Simulation summary

## Sr3Cu3Zn [R3m, rhombohedral]
DFT (r2SCAN) results
width of the hyperbolic range of photon energy: 0.00 eV
chroma C*: 10
lightness L*: 83
redness a*: 2
yellowness b*: 9
least plasma energy over polarisations: 3.65 eV